r2SCAN run on InB3O6(11-20) surface (space group P6_3mc, no. 186) finished: E_surf = 0.62 J m-2
rev-vdW-DF2 run on CO2 (space group Pa-3) finished: formation enthalpy = -1.37 eV per atom